With DFT-PBEsol, we obtain for Tl2LiAgBr2Cl2 [Pmm2] an atomic volume of 27.0 Å³ per atom.

Calculations on BaTaNO2 [P4/mmm] with DFT-PBEsol yield a second-order elastic constant C33 of 444.7 GPa, a second-order elastic constant C44 of 121.6 GPa, a Poisson's ratio from the Hill-averaged bulk and shear moduli of 0.232, a longitudinal wave velocity of the polycrystalline aggregate of 6.554 km/s, a v_t (polycrystal) of 3.871 km/s and a Debye temperature (elastic) of 534.4 K.